With DFT-PBEsol, we obtain for Ni3Sb [I4/mmm] a ΘD (elastic) of 354.7 K. With r²SCAN+D3(BJ), we obtain for Ag2TiCl6 [R-3] a ΘD (elastic) of 175.2 K. Calculations on Cu4CdSnS6 [P2/m] with DFT-PBEsol yield a ΘD (elastic) of 326.3 K. With DFT-PBEsol, we obtain for Ca5Sc3 [Cmmm] a ΘD (elastic) of 193.6 K. With DFT (LDA), we obtain for K2Ca2SbBi [P4mm] a ΘD (elastic) of 162.4 K. Calculations on NbAuGa [P-6m2] with DFT (r2SCAN) yield a ΘD (elastic) of 309.3 K. Calculations on Rb2SnBr2I2 [I4/mmm] with DFT-PBEsol yield a ΘD (elastic) of 115.7 K. With PET-OMat-S (machine-learned potential), we obtain for CrAs2 [Pa-3] a ΘD (elastic) of 125.9 K.